First-principles data

When a neutral vacancy on the silicon sublattice (V_{Si}) (next to 2 Hf, 9 Si and 3 Ti) in NbTiHf2Si8 [#21] (36-atom host supercell, chemical potentials taken from the elemental phases) is calculated with DFT-HSE06 (remark: doubtful: it includes the strain energy of another functional's geometry), the E_f is 2.3 eV.
We ran MS-B86bl on a neutral iodine-on-bromine antisite (I_{Br}) in Y2O2BrI [#99] (48-atom host supercell, chemical potentials taken from the elemental phases) (remark: doubtful: it includes the strain energy of another functional's geometry) and found that its E_f is 0.7 eV.
When the neutral fluorine interstitial (F_{i}) in TiZrHf2O8 [#111] (24-atom host supercell, chemical potentials taken from the elemental phases) is calculated with DFT-r2SCAN, the E_f is 0.6 eV.
We ran DFT-PBEsol on a neutral vacancy on the cobalt sublattice (V_{Co}) (next to 8 Co and 4 Cr) in Co3Cr [#123] (32-atom supercell, Co-rich conditions) and found that its E_f is 2.2 eV.
When a neutral vacancy on the indium sublattice (V_{In}) (next to 3 Ca, 6 In and 3 Pd) in In4PdCa [#11] (24-atom host supercell, chemical potentials taken from the elemental phases) is calculated with PET-MAD-S 1.6 (machine-learned potential), the E_f is 1.5 eV.
When a neutral vacancy on the scandium sublattice (V_{Sc}) (13-fold site) in RhSc4Mg3 [#123] (32-atom host supercell, chemical potentials taken from the elemental phases) is calculated with r2SCAN+D3(BJ)-ATM, the E_f is 2.1 eV.
When a neutral vacancy on the gold sublattice (V_{Au}) (12-fold site) in GaAu5Sc6 [#12] (36-atom host supercell, chemical potentials taken from the elemental phases) is calculated with DFT-HSE06 (remark: doubtful: it includes the strain energy of another functional's geometry), the E_f is 2.1 eV.
We ran r2SCAN+D3(BJ) on a neutral In-on-Ca antisite in CaIn2TiO6 [R3] (40-atom cell, from the pure elements) and found that its E_f is 4.5 eV.
We ran r2SCAN+SOC on a neutral silicon-on-palladium antisite (Si_{Pd}) (site 3 of 3) in NiPd3Si4 [#6] (32-atom host supercell, chemical potentials taken from the elemental phases) (remark: doubtful: it includes the strain energy of another functional's geometry) and found that its E_f is 2.7 eV.
When a neutral vacancy on the aluminum sublattice (V_{Al}) (4-fold site) in Al2In4N5As [#8] (36-atom host supercell, chemical potentials taken from the elemental phases) is calculated with r2SCAN+rVV10, the E_f is 6.8 eV.
When a neutral vacancy on the lutetium sublattice (V_{Lu}) in Fe2Lu [#194] (36-atom supercell, Fe-rich conditions) is calculated with DFT-PBEsol, the E_f is 2.5 eV.
We ran DFT-r2SCAN on a neutral vacancy on the sulfur sublattice (V_{S}) (site 3 of 3) in Sn3TiS6Se2 [#164] (36-atom host supercell, chemical potentials taken from the elemental phases) (remark: doubtful: it includes the strain energy of another functional's geometry) and found that its E_f is 1.4 eV.